{"formula": "amorphous In-Zn oxide (In:Zn = 2:1)", "case": "Zn atom (bonded to 4 O at 1.86 to 2.11 Å), defect-free, quenched sample 6", "xc": "r2SCAN with semicore states", "remark": "such values missed their lab check; a learned potential made the glass", "nuclear quadrupole coupling constant C_Q of ⁶⁷Zn [MHz]": -36.4}
{"formula": "a-InZnO (In:Zn = 1:5)", "case": "Zn atom (bonded to 5 O at 1.97 to 2.26 Å), defect-free, quenched sample 5", "xc": "r2SCAN with semicore states", "remark": "such values missed their lab check; a learned potential made the glass", "nuclear quadrupole coupling constant C_Q of ⁶⁷Zn [MHz]": -18.7}
{"formula": "a-InZnO (In:Zn = 1:2)", "case": "Zn atom (bonded to 4 O at 1.91 to 1.95 Å), defect-free, quenched sample 5", "xc": "LAK on r2SCAN geometries", "remark": "such values missed their lab check; a learned potential made the glass", "nuclear quadrupole coupling constant C_Q of ⁶⁷Zn [MHz]": 12.4}
{"formula": "non-crystalline In–Ga–Zn oxide with [In]:[Ga]:[Zn] = 2:1:3", "case": "Zn atom (bonded to 4 O; 2.91 Å from the defect) at an O vacancy holding one H (charge +1; as H on metal; the missing O was bonded to 2 In and 2 Zn; nearest metals Zn at 2.0 Å, In at 2.3 Å, In at 2.3 Å, Zn at 3.0 Å and Zn at 3.1 Å)", "xc": "LAK on r2SCAN geometries", "remark": "such values missed their lab check; a learned potential made the glass", "nuclear quadrupole coupling constant C_Q of ⁶⁷Zn [MHz]": 19.0}